1. AcHICl (R3m): r²SCAN+rVV10 layer thickness between outermost nuclei 4.03 Å, layer strain when freed -0.2 %, layer spacing in the crystal 7.06 Å, shortest contact between layers 3.95 Å
2. CuAlTeO6 (110) surface (P42nm), 3 O termination above Cu2Al2Te2O6, from the bulk band edges: DFT (r2SCAN) ionization energy 7.70 eV
3. monoclinic HfO2 (P21/c), Ba on Hf's site next to a vacancy of O: DFT (r2SCAN) (remark: the host may rearrange around Ba_Hf–v_O(+2); a lower state of Ba_Hf–v_O(+2) may be missing) metastable transition level above valence band (+2/+1) 0.23 eV
4. La3ONS2 (C2/m), P_{S}, 4i position, fractional coordinates 0.37, 0, 0.52: r²SCAN with HSE06 band edges (remark: further charges may be stable) unpaired electrons (charge +2) 1, unpaired electrons (charge +1) 0.00, unpaired electrons (charge -1) 0.00